Simulation summary

crystal & symmetry & system & theory & remark & atomic volume [Å³/atom] \\
\hline
Pd$_{0.25}$Cd$_{0.75}$Se & P6$_{3}$mc, no. 186 & random mixed crystal & r2SCAN+rVV10 & The cell didn't keep the structure that is given, since its atoms moved up to 1.1 Å from their sites and it was strained by 6%, so its values are those of a distorted form & 25.8 \\